an O vacancy with added H near the interface of amorphous SiO2 on amorphous InGaZnO4, 0.1 Å into the amorphous SiO2 from interface 2 by DFT-HSE06 (remark: one site in one model; the passivant doesn't stay bonded at the defect) → net spin moment, q = +1 0.00 μB, d(H–O), shortest bond of the H atom, q = +1 0.982 angstrom, partial charge of the hydrogen atom from intrinsic atomic orbitals, charge state +1 0.37 e
N substituting for O close to the interface of SiO2 with the polar 4H-SiC surfaces, d = 0.9 Å into a-SiO2 from interface 1, 4H-SiC(0001) Si face / a-SiO2, 2 Si nearest neighbors by DFT-HSE06 (remark: one site in one model) → net spin moment, q = 0 1 μB, d(N–Si), shortest bond of the N atom, q = 0 1.691 angstrom, partial charge of the nitrogen atom from intrinsic atomic orbitals, charge state 0 -0.78 e, Hirshfeld spin population of the most spin-polarized atom, N, charge state 0 0.72 μB
an S vacancy with added 2 F near the interface of amorphous HfO2 on monolayer MoS2, 1.5 Å into the monolayer MoS2 from interface 1 by HSE06+D3(BJ) (remark: one site in one model) → net spin moment, q = -2 0.00 μB